crystal & space group & case & method & thermoelectric power (TEP) at 600 K with doping of 1e+18 per cubic centimetre [μV K⁻¹] & thermoelectric power (TEP) at 600 K with doping of 1e+19 per cubic centimetre [μV K⁻¹] & thermoelectric power (TEP) at 600 K with doping of 1e+20 per cubic centimetre [μV K⁻¹] & thermoelectric power (TEP) at 600 K with doping of 1e+21 per cubic centimetre [μV K⁻¹] \\
\hline
cubic SrSnO3 & Pm-3m & holes & r²SCAN with spin–orbit coupling & 800 & 602 & 404 & 210 \\